Calculated properties

We ran r2SCAN+rVV10 on MnCaSrSe3 (space group Pnma, no. 62) and found that its ΔH_f is -1.82 eV per atom.